Task: estimate the DFT-LDA result for MnS<sub>2</sub> [Pm].
Answer: DOS near E<sub>F</sub> (about ±0.4 eV) 0.365 states/eV per atom and largest local magnetic moment (spin contribution) 2.416 μ_B
When MnS2 (Pa-3) is measured, the ordered moment is 5 μB (for Mn, 4.2 K).